Computed values

Q: What does PET-OMat-S (machine-learned potential) give for ordered Cd$_{0.6}$Zn$_{0.4}$Se$_{0.4}$Te$_{0.6}$ (space group Imm2, #44) (+2% (010) biaxial strain)?
A: The lowest optical phonon at the zone centre (negative if imaginary) is 31.40 cm⁻¹.

Task: estimate the GGA-PBEsol result for MoTi$_{3}$ (space group Amm2, #38).
Answer: lowest optical phonon at the zone centre (negative if imaginary) 84.62 cm⁻¹